{"compound": "alpha-cristobalite SiO2 (101) surface carrying 4.9 × 10¹⁴ single silanols/cm²", "system": "band of the antisymmetric Si-C stretch of CH3 bonded to Si (mixed with the rock of CH3 bonded to Si; one mode per cell) at the reacting site before the step O-SiMe3* + MgCp2 → O-Mg(C5H5)* + Si(C5H5)Me3 (earlier: SiMe3(NMe2) binds at O-H and loses NMe2 as HNMe2), 1.6 nm² cell", "method": "r2SCAN+rVV10", "remark": "less sure, as it couples to atoms that were held", "contribution of the assigned motion to the band [%]": 43}